DFT results

| compound | space group | system | method | remark | result |
|---|---|---|---|---|---|
| gas-phase dissociative electron attachment e⁻ + Hf(NMe2)(OH)3 → Hf(OH)3 + NMe2⁻ | - | - | ωB97M-V//ωB97X-D3(BJ) | not checked against measurements | thermochemical threshold at 0 K 3.50 eV |
| bare β-Si3N4(0001) | - | band of the scissor of CH2 bonded to C and N (mixed with the antisymmetric deformation of CH3 bonded to C; the higher in wavenumber of 2 such; one mode per cell) at the reacting site after the step Hf(NEtMe)4 → Hf(NEtMe)3* + NEtMe*, 1.5 nm² cell | r2SCAN+rVV10 | such values missed their lab check in r2SCAN+rVV10; the product may have lower forms | harmonic frequency ω 1481 cm^-1 |
| amorphous Ga-Zn oxide (Ga:Zn = 1:1) | - | Zn atom (bonded to 5 O; 3.70 Å from the defect) at an O vacancy holding one H (charge -1; as H on metal; the missing O was bonded to 1 Ga and 3 Zn; nearest metals Ga at 1.5 Å, Zn at 1.7 Å, Zn at 1.8 Å, Zn at 2.0 Å and Ga at 3.3 Å) | LAK on r2SCAN geometries | such values missed their lab check; a learned potential made the glass; metals trap two of the electrons, and in HSE06 such forms are almost never as stable as charge +1 | ⁶⁷Zn quadrupole coupling constant (C_Q) -18.5 MHz |
| gas-phase oxygen transfer RhCp + N2O → RhOCp + N2 | - | - | ωB97X-D3(BJ) | - | ΔS_rxn at 298 K and 1 bar 2.3 J/(mol K); reaction zero-point energy change ΔE_ZPE -3.1 kJ/mol |
| amorphous In-Ga-Zn oxide (In:Ga:Zn = 1:1:2) | - | Zn atom (neighbours O at 1.93, 2.00 and 2.03 Å; H at 1.66 Å; nearest metal Zn at 2.57 Å; 1.66 Å from the defect) at interstitial H (charge -1; as H on metal; nearest metals Zn at 1.7 Å, Zn at 1.8 Å, Ga at 2.2 Å, Zn at 2.9 Å and Zn at 3.1 Å) | DFT-r2SCAN | not checked against measurements; a learned potential made the glass; usually not the lowest form at this charge; includes a lasting rearrangement of the glass; without the cell's charged background, about 0.2 eV higher per unit of positive charge; with the core hole its sign may differ | Zn 1s BE shift (initial state only) vs. mean Zn BE of the defect-free film 0.62 eV; Zn 1s binding energy shift in the initial-state approximation, relative to the same atom without the defect 0.54 eV |
| substrate-free ZrO2 film with a thickness of 6 cation layers, cut parallel to the (010) plane of the polar Pca21 crystal | - | P ∥ c, 2 HCl(ads) per face, 27 Å² cell | r2SCAN+rVV10 | not checked against measurements | surface energy σ (mean of both faces, relative to the crystal and free HCl at 0 K) -0.32 J/m^2; total energy referenced to the bulk monoclinic (P21/c) crystal and isolated HCl molecules at T = 0 K -53.9 meV per cation; bulk energy difference ΔE, parent phase minus monoclinic (P21/c) phase 34.8 meV per cation; binding energy per adsorbed HCl relative to the pristine film (negative for favorable binding) -2.017 eV |
| CF4 adsorbed on bare Si(100), with buckled dimers (p(2×2)) | - | coverage 0.85 per nm², intact | r2SCAN+rVV10 | - | nearest nonbonded approach of adsorbate F to surface Si 3.51 Å; largest C-F bond length change, adsorbed minus free molecule 0.005 Å |
| Mo(110) (clean surface) | - | C atom (in C6H6N; bonded to H and 2 C, and to 2 Mo of the surface; one of 2 alike) of the adsorbed product of the step aniline → NHPh* + H* (aniline dissociates at a bond to H), θ = 0.89 nm⁻² | r2SCAN ΔSCF on r2SCAN+rVV10 geometries | not checked against measurements; the product may have lower forms | C 1s XPS chemical shift, vacuum-referenced by adding the adsorbate-free surface's work function, with respect to C bound to H and 2 C in gas-phase aniline (1.39 and 1.40 Å from its heavy neighbours) -0.64 eV; initial-state part of the C 1s shift (relative to C bonded to H and 2 C in gaseous aniline, 1.39 and 1.40 Å from its heavy neighbours, after adding the adsorbate-free surface's work function) 2.15 eV; final-state (screening) part of the C 1s shift (relative to C bonded to H and 2 C in gaseous aniline, 1.39 and 1.40 Å from its heavy neighbours, after adding the adsorbate-free surface's work function) -2.79 eV |
| O-deficient orthorhombic Pca2_1 Hf0.5Zr0.5O2 with uncompensated vacancies on 3.12% of the O sites | - | (001) film, ε_xx = ε_yy = 0%, single SQS cell (Hf16Zr16O62) | r2SCAN+rVV10 | - | mean Bader net atomic charge on hafnium 2.71 e; mean Bader net atomic charge on zirconium 2.55 e; mean Bader net atomic charge on oxygen -1.36 e |
| the gas-phase ion-pair formation e⁻ + Sb(vinyl)2 → Sb(vinyl)⁺ + C2H3⁻ + e⁻ | - | - | CCSD(T)//ωB97X-D3(BJ) | not checked against measurements | thermochemical threshold at 0 K 9.86 eV |
| vacuum-separated HfO2 (001) slab containing 6 cation planes and constructed from the tetragonal structure (space group P42/nmc) | - | indexed to lattice parameters 3.6, 3.6 and 5.2 Å, peroxo groups on both faces, from 1 added O per 25 Å² cell on each | r2SCAN+rVV10 | not checked against measurements; it may have no barrier to the lower form; only metastable | ECN of cation layer 1 from the higher-vacuum-level face 5.9; ECN of cation layer 2 from the higher-vacuum-level face 6.3; ECN of cation layer 3 from the higher-vacuum-level face 6.5; ECN of cation layer 4 from the higher-vacuum-level face 6.5; ECN of cation layer 5 from the higher-vacuum-level face 6.2; ECN of cation layer 6 from the higher-vacuum-level face 5.9 |
| α-Al2O3 | R-3c | Cl on O's site next to F on O's site, charge 0, atom: Cl with 4 Al at 2.18 to 2.34 Å, 9 O at 2.65 to 2.81 Å and 1 F at 2.67 Å, part of the defect | r2SCAN ΔSCF | such values missed their lab check, which had only other elements | Cl 2p binding energy minus that of chlorine substituting for oxygen in charge state +1 -0.55 eV; Cl 2p initial-state CLS vs. Cl_O (q = +1) -0.38 eV; final-state contribution to the Cl 2p core-level shift relative to Cl on the O site in charge state +1 -0.17 eV |
| gas-phase dissociative electron attachment e⁻ + BMe(OH)2 → B(OH)2⁻ + CH3 | - | - | r2SCAN-D4//ωB97X-D3(BJ) | not checked against measurements | thermochemical threshold at 0 K 3.87 eV |
| monolayer of GeS isostructural with SnS | - | at +2% strain along the armchair axis with the other axis held, uniform polarization reversal at fixed lattice | HSE06 on r2SCAN+rVV10 geometries | not checked against measurements; not at this method's own saddle | ferroelectric switching barrier 645.03 meV per 4-atom cell |
| the gas-phase dissociation AsH2(NEtMe)⁺ → AsH(NEtMe)⁺ + H | - | - | ωB97M-V//ωB97X-D3(BJ) | not checked against measurements; the ion is at best metastable | ΔE_diss(0 K) 1.82 eV |
| amorphous mixed oxide of indium, gallium and zinc in the atomic proportions 3:2:1 | - | In atom (bonded to 6 O; 3.53 Å from the defect) at an O vacancy (charge +2; the missing O was bonded to 2 In, 1 Ga and 1 Zn; nearest metals Zn at 2.5 Å, In at 2.8 Å, Ga at 2.8 Å, In at 3.3 Å and In at 3.5 Å) | LAK on r2SCAN geometries | such values missed their lab check, which had only other elements; a learned potential made the glass; includes a lasting rearrangement of the glass | C_Q(¹¹⁵In) 199 MHz |
| amorphous InGaZnO4 (cooled at 270 K/ps) | - | Ga atom (neighbours O at 1.81, 1.84 and 1.94 Å; H at 1.54 Å; nearest metal In at 2.94 Å; 1.54 Å from the defect) at an O vacancy holding one H (charge -1; as H on metal; the missing O was bonded to 2 In and 1 Ga; nearest metals In at 1.8 Å, Ga at 2.1 Å, In at 2.4 Å, In at 3.5 Å and Ga at 3.5 Å) | DFT-r2SCAN | such values missed their lab check; a learned potential made the glass; it may ionize in a larger cell; metals trap two of the electrons, and in HSE06 such forms are almost never as stable as charge +1 | ⁷¹Ga quadrupolar coupling constant C_Q 33.9 MHz; quadrupole asymmetry parameter η 0.81 |
| alpha-quartz silica | - | pair made of As incorporated on the Si sublattice and an interstitial H atom (As_Si–H_i), overall spin moment 1 μB when the defect charge is +1, 0 μB when it is 0, metastable arrangement when it is 0 | DD-r2SCAN | one charge is never the lowest (negative U); such values missed their lab check | reorganization energy in charge state +1, from the optimized geometry of charge state 0 1.75 eV; dimensionless Huang–Rhys coupling constant S for the defect relaxing in charge state +1 from its charge 0 geometry 60; accepting-mode phonon energy ħΩ for charge state +1, along the +1/0 configuration coordinate 25 meV; reorganization energy in charge state 0, from the optimized geometry of charge state +1 2.10 eV; dimensionless Huang–Rhys coupling constant S for the defect relaxing in charge state 0 from its charge +1 geometry 81; accepting-mode phonon energy ħΩ for charge state 0, along the +1/0 configuration coordinate 23 meV |
| the aqueous cleavage of the Al-O bond of Al(OH)F(H2O)-OAl(OH)2(H2O) (a cluster model of Al2O3) by H2O2 (keeping its O-O bond) | - | 3 further explicit waters, etchant at 1 mol/L, a path on which the metal first binds the new group | ωB97M-V/SMD//B3LYP-D4 | this method missed its lab check; includes the metal's uptake of water; the metal may hold too few waters; forms with a further bridge, which can be much lower, were left out | relative Gibbs energy of the pre-reactive complex (25 °C, separated reactants as zero) -4.5 kJ/mol; free energy of the Al–O bond-forming transition state TS1 relative to the isolated reactants at 25 °C 1.2 kJ/mol; relative Gibbs energy of intermediate 1 (bond intact, new group other than H2O on the metal center, 25 °C, separated reactants = 0) -14.2 kJ/mol; relative Gibbs energy of TS2 (3 H transfers, 25 °C, separated reactants = 0) 11.3 kJ/mol; G(INT2) − G(separated reactants) at 25 °C (bond intact, new non-aqua ligand on the metal) -21.6 kJ/mol; G(TS3, Al-O breaking) − ΣG(isolated reactants) at 25 °C 24.2 kJ/mol |
| gas-phase reaction InH2(OEt) → InH + EtOH | - | - | ωB97M-V//PBE0-D3(BJ) | not checked against measurements | enthalpy of activation at 298 K (one step) 186.9 kJ/mol; Δ‡G (one step, 298 K, 1 bar) 187 kJ/mol; Δ‡G (one step, 500 K, 1 bar) 187 kJ/mol; Δ‡G (one step, 700 K, 1 bar) 189 kJ/mol |
| cubic C1 Lu3 Tl1 | Pm-3m | r2SCAN-relaxed structure | DFT-HSE06 | its Fermi surface is small, so slight doping could change this greatly | ρ₀ × λ, isotropic constant electron mean free path 198 ×10⁻¹⁶ Ω m² |
| β-gallium(III) oxide | - | Ga vacancy (V_Ga), charge +2, spin 3/2, on the Ga site with 4 O at a mean 1.84 Å, about C1 symmetry, nucleus: O with 3 Ga at 1.87 to 2.01 Å, 4.83 Å from the atom with the most spin, mean of 2 alike | DFT-HSE06 | a lower, rearranged state exists; the state is in doubt; the ground state is unsure | p-orbital spin population in the atom's PAW sphere 0.421 electrons |
| interstitial Ga inside the layer in free-standing monolayer GaTe | - | - | r2SCAN+rVV10 | - | most stable charge state for E_F at midgap 1 e |
| wurtzite ZnO with Ti on 2.08% of the cation sites and compensating vacancies on 2.08% of the cation sites | - | stress-free, one quasi-random Zn46TiO48 cell, uniform polarization reversal through the layered hexagonal structure | HSE06 on r2SCAN+rVV10 geometries | not checked against measurements | activation barrier for ferroelectric switching 111.2 meV per formula unit |
| transition state of the gas-phase protolysis Ru(CH3)Cp(CO)2 + CH3OH → Ru(CH3O)Cp(CO)2 + CH4 | - | via the spin-singlet route | ωB97X-D3(BJ) | - | distance between the Ru and C atoms of the bond being broken 2.35 Å; MBO(Ru–C) for the breaking bond 0.49; distance between the H and O atoms of the bond being broken 1.37 Å; MBO(H–O) for the breaking bond 0.27; Ru···O separation in the nascent bond 2.17 Å; forming-bond Ru-O Mayer BO 0.39 |
| amorphous SiO2 capacitor with TaN(001) electrodes and 4.0 excess O atoms per nm² | - | Ta atom (bonded to 5 N at 2.15 to 2.29 Å and 2 Ta at 2.73 Å; in the electrode's outer plane) in a stack | r2SCAN ΔSCF | atoms' shifts narrowly missed their lab check; one small model of the interface | Ta 4f XPS binding energy difference (solid vs. Fermi level minus gas-phase TaF5 vs. vacuum level) -12.00 eV; ΔE_B(Ta 4f) relative to the mean line inside the electrode -0.19 eV |
| O2_i molecule in a-In-Ga-Zn-O at an In:Ga:Zn atomic ratio of 3:1:2 | - | relative to O2 gas with E_F at the conduction band minimum, for a void-adjacent site whose q = 0 configuration is triplet O2 with neither O metal-bound | DD-PBE0 | a learned potential made the glass; not checked against measurements, and a related check on crystals missed; without dispersion; one site in one model | E_form, charge state 0 0.17 eV; E_form, charge state -1 -0.09 eV |
| tungsten (110) surface, bare before adsorption, with 10.6 × 10¹⁴ Cl atoms/cm² adsorbed | - | removal of one surface atom as WCl4(g), 0.85 nm² slab cell | rev-vdW-DF2//r2SCAN+rVV10 | not checked against measurements; an upper bound | minimum removal energy over the sites sampled, any ligands coming from the surface 6.40 eV |
| reaction SiCl2CH3* → CH3* + SiCl2* on Ru/Si-terminated CsCl-type RuSi(110) | - | - | harmonic transition-state theory on r2SCAN+rVV10//rev-vdW-DF2 | the same calculation in rev-vdW-DF2 missed its lab check on barriers | log₁₀ of the forward rate constant k_f (s⁻¹) at 200 °C -0.5; log₁₀ of the forward rate constant k_f (s⁻¹) at 300 °C 1.7; log₁₀ of the forward rate constant k_f (s⁻¹) at 400 °C 3.3; log₁₀(k_−1/s⁻¹), reverse step, per site with θ = 1 for each reacting adsorbate, T = 300 °C 8.7 |
| NiAl | Pm-3m | in uniaxial strain normal to (111), lateral lattice held | DFT-r2SCAN | past the first instability in r2SCAN | deformation energy ΔE at 33% strain in tension 573.3 meV atom⁻¹; deformation energy ΔE at 36% strain in tension 636.9 meV atom⁻¹ |
| (100)-oriented Si0.5Ge0.5 with every surface dimer passivated as Si–OH and Ge–H, on alternate sides of the dimer row | - | etch step (*Ge)2(*GeH)Si(OH) + HF(g) + HF(g) → (*Ge)2(*GeH)SiF + HF(g) + H2O(g) (HF replacing OH, with a second HF as the proton's relay), site: Si, initial bonds: O 1.66 Å, Ge 2.39 Å, Ge 2.39 Å, Ge 2.46 Å, bond broken: 1.66 Å, cell area: 1.22 nm² | HSE06-D3(BJ)//r2SCAN+rVV10 with a ωB97M-V cluster correction | r2SCAN+rVV10 missed its lab check on barriers; one random arrangement of the alloy | E_act (adsorbed reactants → TS) 0.88 eV; transition-state energy relative to the separated reactants -0.19 eV; reverse activation barrier with respect to the adsorbed final state 1.03 eV; maximum energy increase from any state to any later state along the reaction path, counting desorption 0.88 eV |
| Ruddlesden-Popper-type Sr3Hf2O7 | - | (001) film at +2% biaxial strain, space group Cmc21, the ideal Ruddlesden-Popper cell's axes a ≤ b | PBEsol on r2SCAN+rVV10 geometries | not checked against measurements | mean Born dynamical charge of oxygen in the a direction -2.64 e; mean Born charge of oxygen in the b direction -2.64 e; mean O Born charge Z* parallel to the c axis -2.62 e |